Calculated properties

At the optB88-vdW//rev-vdW-DF2 level, CH3CHCHC(a) → CH3CCHC(a) + H(a) on the Rh(100) facet (remark: the same calculation in rev-vdW-DF2 missed its lab check) shows a forward barrier E_a,fwd, referenced to the adsorbed reactant of 0.79 eV.
According to optB88-vdW//rev-vdW-DF2, CH3O* dissociation to CH3* + O* over Si-terminated HfSi(210) (lattice constants b < c < a) (remark: the same calculation in rev-vdW-DF2 missed its lab check; a structure isn't fully relaxed) has a forward barrier E_a,fwd, referenced to the adsorbed reactant of 1.32 eV.
At the r2SCAN+rVV10//rev-vdW-DF2 level, the dissociation of adsorbed IrF6 into adsorbed IrF5 and adsorbed F on the Si-terminated (011) surface of IrSi (b < a < c setting) precovered with 7.6 Cl per nm² (1.57 nm² cell) (remark: the same calculation in rev-vdW-DF2 missed its lab check on clean surfaces' barriers; the barrier may be too high, as the path starts above the reactants' lowest state; the layer rearranges into a higher form than its reference, and a lower one may exist; the saddle is mainly another motion than the bond's breaking) shows a forward barrier E_a,fwd, referenced to the adsorbed reactant of 0.30 eV.
At the optB88-vdW//rev-vdW-DF2 level, the reaction TaCp2* → Ta(Cp)* + (Cp)* on N-terminated ε-TaN(10-11) (remark: the same calculation in rev-vdW-DF2 missed its lab check; only an estimate, as no saddle converged) shows a forward barrier E_a,fwd, referenced to the adsorbed reactant of 0.97 eV.
At the rev-vdW-DF2 level, the reaction CNH2* → CNH* + H* on Co/Si-terminated CoSi2(110) (remark: this method missed its lab check) shows a forward barrier E_a,fwd, referenced to the adsorbed reactant of 1.05 eV.
At the optB88-vdW//rev-vdW-DF2 level, the reaction N2H4* → NH2NH* + H* on Ir(111) precovered with 1.9 (EtCp) per nm² (1.61 nm² cell) (remark: the same calculation in rev-vdW-DF2 missed its lab check on clean surfaces' barriers) shows a forward barrier E_a,fwd, referenced to the adsorbed reactant of 0.84 eV and an E_a of the reverse step, with the products adsorbed apart as the reference of 0.84 eV.
According to RPBE//rev-vdW-DF2, the loss of one O atom from adsorbed MoOCl3 to the Mo(110) surface, leaving MoCl3* and O*, at a NH precoverage of 10.7 per nm² (1.12 nm² cell) (remark: the layer rearranges into a higher form than its reference, and a lower one may exist; it may split as it lands; further bonds break past the saddle) has a forward barrier E_a,fwd, referenced to the adsorbed reactant of 1.11 eV.
At the r2SCAN+rVV10//rev-vdW-DF2 level, the reaction HBr* → Br* + H* on Sc/Si-terminated ScSi(010) (axes c < a < b) (remark: the same calculation in rev-vdW-DF2 missed its lab check; the saddle is mainly another motion than the bond's breaking) shows a forward barrier E_a,fwd, referenced to the adsorbed reactant of 0.03 eV and a transition-state energy referenced to the vapor-phase reactant of -0.43 eV.
According to rev-vdW-DF2, the reaction Al(acac)Cl* → AlCl* + acac* on Al/Cu-terminated θ-CuAl2(101) (acac: acetylacetonate) (remark: this method missed its lab check; DFT didn't follow the whole path) has a forward barrier E_a,fwd, referenced to the adsorbed reactant of 1.17 eV.
According to r2SCAN+rVV10//rev-vdW-DF2, the reaction ZrCpCl* → Zr(Cp)* + Cl* on Al-terminated D023-ZrAl3(110) (remark: the same calculation in rev-vdW-DF2 missed its lab check) has a forward barrier E_a,fwd, referenced to the adsorbed reactant of 0.61 eV.
According to RPBE//rev-vdW-DF2, the reaction Al(dmap)(CH3)2* → Al(CH3)2* + dmap* on Al/Cu-terminated η2-CuAl(001) (axes b < c < a) (dmap: 1-dimethylamino-2-propoxide) (remark: the barrier may be too low, as DFT didn't follow the whole path) has a forward barrier E_a,fwd, referenced to the adsorbed reactant of 0.99 eV and a transition-state energy referenced to the vapor-phase reactant of 0.78 eV.
According to rev-vdW-DF2, the reaction Ru(cyclo[CH2CHCHCHCHCH])(PhEt)* → Ru(PhEt)* + cyclo[CH2CHCHCHCHCH]* on Ru(0001) (PhEt: ethylbenzene) (remark: this method missed its lab check; an adsorbate's ring lies on the surface, and has nearly left its metal; only an estimate, as no saddle converged) has a forward barrier E_a,fwd, referenced to the adsorbed reactant of 0.38 eV.
At the r2SCAN+rVV10//rev-vdW-DF2 level, CH2CHCHC* → CHCHCHC* + H* on Al/Ru-terminated RuAl(110) (remark: the same calculation in rev-vdW-DF2 missed its lab check; the slab's lower magnetic state isn't used) shows a forward barrier E_a,fwd, referenced to the adsorbed reactant of 0.28 eV.
At the optB88-vdW//rev-vdW-DF2 level, the reaction H2* → 2 H* on Ni-terminated δ-Ni2Si(100) (axes b < a < c) precovered with 13.4 Si per nm² (1.05 nm² cell) (remark: the same calculation in rev-vdW-DF2 missed its lab check on clean surfaces' barriers) shows a forward barrier E_a,fwd, referenced to the adsorbed reactant of 0.86 eV and a transition-state energy referenced to the vapor-phase reactant of 0.76 eV.
According to optB88-vdW//rev-vdW-DF2, the elementary step SiICH3* → CH3* + SiI* over silicon-terminated ZrSi2(021) indexed with c < a < b (remark: the same calculation in rev-vdW-DF2 missed its lab check) has a forward barrier E_a,fwd, referenced to the adsorbed reactant of 1.39 eV.
According to r2SCAN+rVV10//rev-vdW-DF2, F transfer from adsorbed SiF2I to the Mo/Si-terminated tetragonal MoSi2(110) surface to give SiFI* and F* (remark: the same calculation in rev-vdW-DF2 missed its lab check) has a forward barrier E_a,fwd, referenced to the adsorbed reactant of 1.04 eV.
According to optB88-vdW//rev-vdW-DF2, the reaction CF4* → CF3* + F* on Pt(111) (remark: the same calculation in rev-vdW-DF2 missed its lab check; the program warned about an electronic state) has a forward barrier E_a,fwd, referenced to the adsorbed reactant of 2.48 eV and a transition-state energy referenced to the vapor-phase reactant of 2.24 eV.
At the rev-vdW-DF2 level, SiBr(CH3)2(a) → Si(CH3)2(a) + Br(a) on the W(110) facet (remark: this method missed its lab check) shows a forward barrier E_a,fwd, referenced to the adsorbed reactant of 0.03 eV.
At the r2SCAN+rVV10//rev-vdW-DF2 level, the cyclopentadienyl detachment step on Al–Ir-terminated IrAl(110) (Al(N(CH3)2)2(Cp)* → Al(N(CH3)2)2* + (Cp)*) (remark: the same calculation in rev-vdW-DF2 missed its lab check; an adsorbate's ring lies on the surface, and has nearly left its metal; the barrier may be too low, as DFT didn't follow the whole path) shows a forward barrier E_a,fwd, referenced to the adsorbed reactant of 0.60 eV.
According to r2SCAN+rVV10//rev-vdW-DF2, the surface reaction SiH3Cl* → SiH3* + Cl* on NiSi (111), Ni/Si-terminated, carrying 1.9 Cp per nm² beforehand (1.54 nm² cell) (remark: the same calculation in rev-vdW-DF2 missed its lab check on clean surfaces' barriers; an adsorbed state may be short-lived) has a forward barrier E_a,fwd, referenced to the adsorbed reactant of 0.17 eV.
At the RPBE//rev-vdW-DF2 level, the elementary step CHNH* + * → CH* + NH* on Al-terminated NiAl(100) shows a forward barrier E_a,fwd, referenced to the adsorbed reactant of 1.12 eV.
According to rev-vdW-DF2, Si2Cl6* dissociation to 2 SiCl3* on the Si termination of NbSi2(10-12), precovered with 5.2 Br per nm² (1.53 nm² cell) (remark: this method missed its lab check on clean surfaces' barriers; the surface itself rearranges; the barrier may be too low, as DFT didn't follow the whole path) has a forward barrier E_a,fwd, referenced to the adsorbed reactant of 1.52 eV.
At the RPBE//rev-vdW-DF2 level, the reaction Al(CH2CHCH2)(C2H5)* → Al(CH2CHCH2)* + C2H5* on Al-terminated Ni2Al3(10-11) (remark: the saddle has no imaginary mode on a rigid slab; the barrier may be too low, as DFT didn't follow the whole path) shows a forward barrier E_a,fwd, referenced to the adsorbed reactant of 0.75 eV.
According to r2SCAN+rVV10//rev-vdW-DF2, the reaction Ti(CH3CH(CH3)O)2N* → Ti(CH3CH(CH3)O)N* + CH3CH(CH3)O* on N/Ti-terminated TiN(100) (remark: the same calculation in rev-vdW-DF2 missed its lab check) has a forward barrier E_a,fwd, referenced to the adsorbed reactant of 1.81 eV.